First-principles data

At the scalar-relativistic PBE0 level, the isolated neutral N–As diatomic system (lowest electronic state found, relative to the separate atoms) (remark: not checked against measurements) shows an interaction energy ΔE$_{int}$ at 0.125 Å of 10918.2 eV, an interaction energy ΔE$_{int}$ at 0.15 Å of 7857.0 eV, an interaction energy ΔE$_{int}$ at 0.2 Å of 4477.3 eV, an interaction energy ΔE$_{int}$ at 0.25 Å of 2832.5 eV, an interaction energy ΔE$_{int}$ at 0.3 Å of 1929.2 eV and an interaction energy ΔE$_{int}$ at 0.35 Å of 1324.5 eV.